Computed values

| Compound | Symmetry | Case | Functional | Result |
|---|---|---|---|---|
| tetragonal Ta2Ir3Pt3B2 | P4mm, tetragonal | lattice fixed to that of Hf2Ir3Pt3B2 | DFT (PBEsol) | electronic density of states near the Fermi level (within about 0.2 eV) 0.398 states/eV per atom |
| tetragonal Ga2Al2B3As7 | I-4m2, tetragonal | -2.4% [100] uniaxial strain | PET-MAD-S 1.6 (machine-learned potential) | strain energy 5.409 meV atom⁻¹; uniaxial stress (tension positive) -3.942 GPa |